DFT results

formula & functional & remark & threshold voltage shift [V] \\
\hline
amorphous SiO2/largely crystalline HfO2 with a layer of W oxide & DFT (r2SCAN) & a learned potential made the glass & -0.324 \\